DFT results

Formula; Symmetry; Case; Method; Remark; Result
Nb4N3; I4/mmm, #139; N-site Ag, the lowest of the inequivalent sites, rich limits set by the pure elements or spontaneous vacancies, ignoring other compounds; optB86b-vdW on r2SCAN geometries; not checked against measurements; "dissolution energy of Ag from bulk Ag (Nb-rich) 5.84 eV; dissolution energy of Ag from bulk Ag (N-rich) 8.52 eV"
2H-MoSe2 (P63/mmc) substitutionally doped with fluorine to 6.7×10²⁰ cm⁻³ (2.08% of the selenium sites); -; 3D bulk layered phase, charge-neutral ordered dopants, undoped r2SCAN+rVV10 cell, dopant site with only a mirror plane (m), no spin-orbit; TASK on r2SCAN+rVV10 geometries; "not checked against measurements; another form is close in energy, and other methods may prefer it"; "host-core-aligned shift of the valence band maximum (VBM) with doping -0.008 eV; fraction of spectral weight preserved at the valence band edge 97 %; F contribution to the valence band maximum 0.2 %; VB edge exchange splitting (minority spin minus majority spin) 0.022 eV; dopant-induced CB edge shift (host-core reference) 0.013 eV; spectral weight PKm(k) of the conduction band edge state 75 %"
amorphous SiOCN with 11% H (modelled as Si40O40N18C10H14); -; reaction Si-O + HCl → Si-Cl + H-O of one molecule with one Si-O bond, mean over 3 typical bonds; r2SCAN+rVV10; "this method missed its lab check on reaction energies; the glass is a bond-switching model; many such bonds gave no path; at some sites the attacked bond doesn't fully break"; E(product) − E(empty glass) − E(free molecule) 1.66 eV
the reaction TaCp(CO)2* → Ta(CO)2* + (Cp)* on N-terminated ε-TaN(10-11); -; -; rev-vdW-DF2; "this method missed its lab check; a pose with a barely broken bond is lower; a much lower path may exist"; forward barrier Ea,fwd, referenced to the adsorbed reactant 1.12 eV